{"formula": "pristine Ru(0001)", "case": "band of the rock of CH3 bonded to C (mixed with the twist of CH2 bonded to C and Zn; wag of CH2 bonded to C and Zn; the 4th highest in wavenumber of 4 such; 2 modes per cell) at the reacting site after the step ZnEt2 → ZnEt* + Et*, 1.0 nm² per periodic cell", "xc": "rev-vdW-DF2", "remark": "such values missed their lab check in r2SCAN+rVV10; the product may have lower forms", "intensity-weighted band center in the harmonic approximation [cm-1]": 910}
{"formula": "Si(100)-(2×1), with one NH2 and one H on each dimer, and every NH2 on the same side of the row", "case": "band of the wag of NH2 bonded to Hf and Si (mixed with the C-C stretch of CH3 bonded to C; N-C stretch of CH2 bonded to C and N; one mode per cell) at the reacting site after the step N-H* + Hf(NEtMe)4 → N-Hf(NEtMe)3* + HNEtMe, 1.2 nm² cell", "xc": "r²SCAN+rVV10", "remark": "the product may have lower forms", "harmonic frequency [cm-1]": 879}
{"formula": "Ir(111), with a quarter layer of O in fcc hollows (2×2)", "case": "gain peak (mostly the bend of CH bonded to two C and Ru; the 3rd highest in wavenumber of 3 such) in the infrared difference spectrum (after less before, reacting groups only, field normal to the surface, 20 cm-1 line width) of the step RuCp2 → C10H9Ru* + H* (RuCp2 dissociates at a C-H bond of a ring), 1.0 nm² cell", "xc": "r²SCAN+rVV10", "remark": "such values missed their lab check in r2SCAN+rVV10; the product may have lower forms", "harmonic frequency [cm-1]": 1006}
{"formula": "amorphous InGaZnO4 with 6.9 OH per nm²", "case": "band of the Al-O stretch of OH bonded to Al and In (2 modes per cell) at the reacting site before the step O-H* + O-AlMe2* → (O)2AlMe* + CH4 (earlier: AlMe3 monomer binds at O-H and loses Me as CH4), 1.2 nm² cell", "xc": "r²SCAN+rVV10", "remark": "such values missed their lab check in r2SCAN+rVV10; one small patch, and a learned potential made the glass; noisy force constants", "intensity-weighted band center in the harmonic approximation [cm-1]": 522, "harmonic band position after H → D exchange [cm-1]": 486}
{"formula": "Si0.5Ge0.5(100) with every dimer's Si capped by OH and its Ge by H, the OH groups on alternate sides of the row", "case": "band of the rock of CH3 bonded to Si (the 3rd highest in wavenumber of 3 such; one mode per cell) at the reacting site after the step O-H* + SiMe3(NMe2) → O-SiMe3* + HNMe2, 1.2 nm² per periodic cell", "xc": "rev-vdW-DF2", "remark": "one random arrangement of the alloy; the product may have lower forms", "harmonic frequency [cm-1]": 672}
{"formula": "α-cristobalite SiO2(101) with 4.9 single silanols per nm²", "case": "band of the bend of CH bonded to two C and Hf (mixed with the C-C stretch of CH bonded to two C and Hf; the 3rd highest in wavenumber of 7 such; 3 modes per cell) at the reacting site after the step O-H* + Hf(MeCp)2Me(OMe) → O-Hf(MeCp)Me(OMe)* + MeCpH, 1.6 nm² cell", "xc": "r²SCAN+rVV10", "remark": "such values missed their lab check in r2SCAN+rVV10; the product may have lower forms", "intensity-weighted band center in the harmonic approximation [cm-1]": 1074}
{"formula": "bare Al(111)", "case": "band of the antisymmetric deformation of CH3 bonded to N (mixed with the umbrella of CH3 bonded to N; 15 modes per cell) at the reacting site after the step Hf(NMe2)4 → Hf(NMe2)3* + NMe2*, 1.1 nm² cell", "xc": "rev-vdW-DF2", "remark": "such values missed their lab check in r2SCAN+rVV10; the product may have lower forms", "intensity-weighted band center in the harmonic approximation [cm-1]": 1436}
{"formula": "AlN(10-10), with one NH2 on each top Al and one H on each top N", "case": "band of the Al-N stretch of NH2 bonded to Al (mixed with the motion of the slab's own bonds; 5 modes per cell) at the reacting site before the step N-H* + N-Hf(NH2)3* → (N)2Hf(NH2)2* + NH3 (earlier: HfCl4 binds at N-H and loses Cl as HCl, then NH3 replaces the grafted group's Cl with NH2, releasing HCl (three times)), 0.9 nm² cell", "xc": "r²SCAN+rVV10", "intensity-weighted band center in the harmonic approximation [cm-1]": 750, "harmonic band position after H → D exchange [cm-1]": 664}